DFT-PBEsol predicts that a Sc$_{2}$O$_{3}$(0001) slab (space group R$\bar{3}$c, no. 167) (thickness t = 9.6 Å) has an E$_{vac}$ − E$_{CBM}$ of 3.95 eV.
PBE+D3(BJ) gives a neutral S monovacancy (V$_\text{S}$) (next to 3 W) in TaWS$_{4}$ (space group P$\bar{6}$m2, no. 187) (24-atom supercell) an average outward displacement of the defect's nearest neighbors of -0.036 Å and a largest displacement of a host atom of 0.039 Å.
SevenNet-0 (machine-learned potential) predicts that Si substituting for Ga (site 2 of 5) in Ga5AlN6 (space group Cm) (1 in 20) has a substitutional energy of -1.23 eV.
DFT-HSE06 predicts that a 2D sheet of MoW$_{3}$P$_{4}$Br$_{4}$ (remark: doubtful) has a valence band maximum below the vacuum level of 3.60 eV.
DFT (LDA) gives Cl substituting for Se (Cl$_\text{Se}$) in a sheet of MoSSe (25% Cl-doped) (remark: doubtful) a WF of 4.20 eV.
r2SCAN+rVV10 predicts that CoPtNi$_{2}$Si$_{4}$ (space group P2$_{1}$/m, no. 11) has a density of states within about 0.4 eV of the Fermi energy of 0.265 states/eV per atom.
DFT-PBE gives Ru (space group Fm$\bar{3}$m, no. 225) a Poisson's ratio (Hill) of 0.256, a polycrystalline longitudinal sound velocity of 6.748 km/s, a transverse wave speed c$_{T}$ in a polycrystalline solid of 3.865 km/s and a Debye temperature Θ$_{D}$ from the average sound velocity of 530.7 K. In the lab, Ru (hcp, P63/mmc) shows a Poisson's ratio of 0.25 (298 K, annealed), a longitudinal speed of sound of 6530 m/s (293 K) and a transverse speed of sound of 3740 m/s. In the lab, Ru (hexagonal, P63/mmc) shows a Debye temperature of 600 K.
DFT-PBEsol predicts that a Ti$_{2}$NbN$_{3}$(100) slab (space group C2/m, no. 12) (thickness t = 12.9 Å) has a density of states within about 0.2 eV of the Fermi energy of 0.444 states/eV per atom.
DFT-r2SCAN predicts that ordered Al$_{0.5}$Ga$_{0.5}$P (space group Cm, no. 8) has a hole eff. mass (directional harmonic avg.) of 0.319 m0.
HSE06@PBE gives a Mg$_{2}$CdO$_{3}$(010) slab (space group Immm, no. 71) (thickness t = 6.7 Å) a calculated E$_{g}$ of 3.35 eV.
DFT-PBEsol gives a neutral Mo-on-W antisite in Mo7W (space group Im-3m) (32-atom cell, Mo-rich) an energy of formation of 0.00 eV.
PBE+D3(BJ) predicts that a 2D sheet of TiPBr (space group Pmmn, no. 59) (1L) has an average nearest-neighbor distance of 2.476 Å, a vertical height h between the lowest and highest atoms of 5.546 Å, a cell parameter a of 3.503 Å and a cell length b of 4.821 Å.
PET-OMat-S (machine-learned potential) predicts that TaNbAsP (space group Imm2, no. 44) has a cell volume per atom of 16.9 Å3/atom.
DFT-PBEsol predicts that a Zn$_{3}$SeTe$_{2}$(11$\bar{2}$0) slab (space group P3m1, no. 156) (thickness t = 8.4 Å) has an E$_{vac}$ − E$_{CBM}$ of 3.60 eV.
PBE+D3(BJ) predicts that a 2D sheet of WSSe (space group P$\bar{3}$m1, no. 164) (5 layers thick) has an average nearest-neighbor distance of 2.453 Å, a vertical height h between the lowest and highest atoms of 28.23 Å and a mean interlayer distance of 6.243 Å.
rev-vdW-DF2 gives a 2D sheet of MoVTe$_{4}$ (space group Pmma, no. 51) (2 layers thick) a WF of 5.17 eV.